Computed values

PBE gives the (100) surface of W3Mo2 (C2/m) (6.4 Å film) an E_vac − E_F of 4.33 eV.